Simulation summary

With PBEsol, we obtain for BaSrZr2O6 in Fm-3m (+1.6% biaxial strain in the (111) plane) a V/N of 14.7 Å3/atom.

With PBEsol, we obtain for CaYb in Pmmn (remark: doubtful) a formation energy of 0.01 eV atom⁻¹.